First-principles data

| Formula | Symmetry | System | lab value | Method | Remark | Result |
|---|---|---|---|---|---|---|
| yttrium scandium nitride YSc₂N₃ | Immm | under an applied pressure of 4 GPa | - | GGA-PBE | without LO-TO splitting | highest-frequency Γ mode without LO–TO splitting 548 cm-1 |
| potassium silver bromide KAgBr₂ | P-3m1 | under an applied pressure of 2 GPa | - | r²SCAN | - | calculated minimum direct band gap 3.050 eV |
| Co-Cu compound CoCu | P-6m2 | (11-20) in-plane biaxial strain of -0.8% | - | WC | - | calculated electronic band gap 0.0 eV |
| ordered Mg₀.₅Zn₀.₅O | P3m1 | - | - | PBE+D3(BJ) | - | direction-averaged optical dielectric constant 3.773; directionally averaged long-wavelength refractive index 1.942 |
| ordered W₀.₅Mo₀.₅O₃ | P2₁/m | (001) in-plane biaxial strain of +3% | - | WC | - | directional harmonic mean hole mass ⟨1/m_h*⟩⁻¹ 1.835 mₑ |
| Mo-Co compound MoCo₂ | Fd-3m | lattice fixed to that of NbCo₂ | - | GGA-PBEsol | - | average nearest-neighbor distance 2.481 Å; average Mo-site bond length (16 nearest neighbors) 2.782 Å |
| calcium fluoride CaF₂ | P4/mmm | - | CaF2 (fluorite, Fm-3m): static permittivity 6.8 (298 K, colourless) | GGA-PBEsol | - | static dielectric constant κ 11 |
| strontium zirconium vanadium oxide SrZrV₂O₈ | C2/m | - | - | r²SCAN | - | largest local spin magnetic moment μ_spin 0.000 Bohr magnetons |
| magnesium cadmium zinc oxide MgCd₃Zn₄O₈ | Pm | - | - | GGA-PBE | - | directional harmonic mean hole mass ⟨1/m_h*⟩⁻¹ 0.350 mₑ |
| PtCoGeSi | Pmn21 | - | - | GGA-PBEsol | - | total density of states (TDOS) at E_F 0.185 states/eV per atom |
| beta-Y₂Si₂O₇ | - | - | - | GGA-PBEsol | - | CBM effective mass 0.51 mₑ |
| ordered ZnSe₀.₅Te₀.₅ | R3m | - | - | PET-OMat-S (machine-learned potential) | - | bulk modulus B_0 48 GPa |